According to LDA, Cd3 Mg1 S2 Se2 (R3m) has a harmonic mean of the directional hole effective masses of 0.240 m_e.
According to PET-MAD-S 1.6 (machine-learned potential), TlPbGaF6 (P3) has a softest optical mode frequency at q = 0 (negative if unstable) of 56.40 cm^-1.
According to GGA-PBEsol, Cd1 Mg2 Se4 Zn1 (Cm) has a mean atomic volume of 25.6 Å3/atom.
At the GGA-PBEsol level, Ca2GaSbO6 (C2/m) (remark: without LO-TO splitting) shows a highest phonon wavenumber at q = 0 (without LO–TO splitting) of 741 cm^-1.